{"formula": "Bi2PtPdO8", "sg": "P2/m, no. 10", "case": "-1% biaxial strain in the (100) plane", "xc": "PBEsol+DMFT", "remark": "doubtful: the cells may differ in a second way, such as a distortion that only some of them made, so their differences needn't come from the stated change", "largest paramagnetic-state d-shell local moment at long times [μB]": 0.151, "quasiparticle mass renormalisation": 1.066}